Computed values

rutile germanium dioxide (P42/mnm, #136), H_{i} center, in the q = +1 charge state | HSE | distance from H to Ge (the nearest Ge): 2.26 Å | stretching force constant between H and Ge (the nearest Ge): 3.2 eV/Å² | distance from H to O (the 5th to 6th nearest O): 2.28 Å | stretching force constant between H and O (the 5th to 6th nearest O): -0.4 eV/Å² | distance from H to Ge (the 2nd to 3rd nearest Ge): 2.38 Å | stretching force constant between H and Ge (the 2nd to 3rd nearest Ge): 2.5 eV/Å²